r2SCAN on HSE06 geometries gives C on B's site next to C on N's site in BN (F-43m) (charge +1, spin 1/2, about Cs symmetry, nucleus: N with 4 B at 1.54 to 1.59 Å, 2.59 Å from the atom with the most spin, mean of 2 alike) a quadrupole coupling eQVzz/h of ¹⁴N of 0.41 MHz and a net spin on the atom (in its Voronoi cell) of 0.045 electrons.
r2SCAN on HSE06 geometries predicts that Al on Ga's site next to Be on Ga's site in wurtzite GaN (P63mc) (charge 0, spin 1/2, about Cs symmetry, nucleus: N with 4 Ga at 1.95 Å, 2.99 Å from the atom with the most spin, mean of 2 alike) has a quadrupole coupling eQVzz/h of ¹⁴N of 0.24 MHz and a net spin on the atom (in its Voronoi cell) of 0.049 electrons.
r2SCAN on HSE06 geometries gives a cobalt-for-aluminum substitution in wurtzite aluminum nitride (P6_3mc, no. 186) (charge -2, spin 1, about C1 symmetry, nucleus: N with 4 Al at 1.88 to 1.90 Å, 3.14 Å from the atom with the most spin) a quadrupole coupling eQVzz/h of ¹⁴N of -0.07 MHz and a net spin on the atom (in its Voronoi cell) of 0.013 electrons.
r2SCAN on HSE06 geometries predicts that a boron-for-silicon substitution adjacent to a boron-for-silicon substitution in sinoite (disilicon dinitride oxide) (charge -1, spin 1/2, about C1 symmetry, nucleus: N with 2 B at 1.68 to 1.69 Å and 1 Si at 1.79 Å, with the most spin) has a quadrupole coupling eQVzz/h of ¹⁴N of 3.76 MHz and a net spin on the atom (in its Voronoi cell) of 0.822 electrons.